| formula | case | method | remark | bonded S–O distance [Å] | shortest S–O bond length to the surface [Å] | d$_{max}$(S–O) to the surface [Å] | height along the surface normal, measured from the adsorbate-free slab's topmost heavy atom [Å] |
|---|---|---|---|---|---|---|---|
| ($\bar{1}$11)-oriented monoclinic ZrO$_{2}$ after surface hydroxylation (4.5 × 10¹⁴ OH/cm² in bridging sites) | S atom (in OS; bonded to O, and to 2 O of the surface) of reacted SOCl2 (split into OS (on O and Zr), HCl (with H from the slab, on Zr) and Cl (on Zr)), coverage 0.75 per nm² | r2SCAN+rVV10 | other products may be lower | 1.50 | 1.56 | 1.63 | 0.8 |